First-principles data

We ran DFT-HSE06 on the (1 0 0) tetragonal ZrIr2In surface (I4/mmm) (slab thickness = 6.4 Å) and found that its electron work function is 4.18 eV.
We ran DFT-r2SCAN on a (100) film of Rh6CoPt2 (about 11 Å thick (on the ordered crystal's own axes)) (remark: doubtful) and found that its electron work function is 4.66 eV.
We ran v2-sregTM on the (001) surface of PdHg (P213) (13.0 Å film) and found that its electron work function is 4.47 eV.
We ran DFT-r2SCAN on the (110) surface of Sc3RuPt2 (P4/mmm) (9.3 Å film) and found that its electron work function is 3.90 eV.
When the (10-10) surface of La2RuIr3 (P63/mmc) (9.4 Å film) is calculated with DFT-PBEsol, the electron work function is 2.87 eV.
When the (1 1 0) cubic TiNb2Mo surface (F-43m) (slab thickness = 9.1 Å) is calculated with DFT (LDA), the electron work function is 4.28 eV.
When a V_{S}^× center in a sheet of HfZrS2Te2 (36-site supercell) is calculated with DFT-PBEsol, the electron work function is 4.78 eV.
We ran DFT-PBEsol on the (0 1 0) monoclinic PdNi3 surface (C2/m) (slab thickness = 3.9 Å) and found that its electron work function is 4.66 eV.
When a (001)-oriented film of Ba3Sr (~14 Å slab cut parallel to {110} of the cubic parent structure, with Hg occupying the outermost Ba sites) is calculated with PBEsol+D3, the electron work function is 2.76 eV.
We ran DFT-HSE06 on a (100)-oriented film of Fe10Si (with a thickness of about 10 Å) and found that its electron work function is 3.82 eV.
When the (11-20) rhombohedral Sr2MgZn surface (R3m) (slab thickness = 9.5 Å) is calculated with DFT-r2SCAN, the electron work function is 2.91 eV.
When the (1 1 0) tetragonal Co2AgAl3 surface (P4/mmm) (slab thickness = 4.0 Å) is calculated with DFT (LDA), the electron work function is 4.78 eV.